Simulation summary

SCAN+rVV10 predicts that Hf3VCN3 (Pmmm) (remark: doubtful: it includes the strain energy of another functional's geometry) has a formation energy per atom of -1.67 eV atom⁻¹.

r2SCAN meta-GGA predicts that Sc2Y (P6/mmm) has a formation energy per atom of 0.07 eV atom⁻¹.

r2SCAN-L gives tetragonal Hf₅Ni₃ (P4/mmm, #123) a formation energy per atom of -0.32 eV atom⁻¹.

DFT (PBEsol) predicts that tetragonal Ba₂In₂O₅ (barium indium oxide) (P4/mmm, #123) has a formation energy per atom of -2.10 eV atom⁻¹.

PET-OMat-S (machine-learned potential) predicts that monoclinic Ca₃Cd₆BiSb₂ (C2/m, #12) has a formation energy per atom of -0.39 eV atom⁻¹.

HSE06 hybrid DFT predicts that tetragonal Zr₂NiAl₈ (P4/mmm, #123) has a formation energy per atom of -0.54 eV atom⁻¹.

r2SCAN meta-GGA predicts that rhombohedral Hg₃ZnSe₂Te₂ (R3m, #160) has a formation energy per atom of -0.30 eV atom⁻¹.

HSE06 hybrid DFT gives tetragonal Ti₃Zn₂Si (P4/mmm, #123) (remark: doubtful: it includes the strain energy of another functional's geometry) a formation energy per atom of -0.30 eV atom⁻¹.

r2SCAN+rVV10 gives tetragonal LiZnSbO₄ (I-4, #82) a formation energy per atom of -1.61 eV atom⁻¹.

SevenNet-0 (machine-learned potential) gives ErSF (P4/nmm) (remark: not the ground state) a formation energy per atom of -2.98 eV atom⁻¹.

r2SCAN meta-GGA gives hexagonal LiSrSb (P6₃/mmc, #194) a formation energy per atom of -1.14 eV atom⁻¹.

MACE-MPA-0 (machine-learned potential) predicts that Na3Au2Br (P4/mmm) has a formation energy per atom of -0.69 eV atom⁻¹.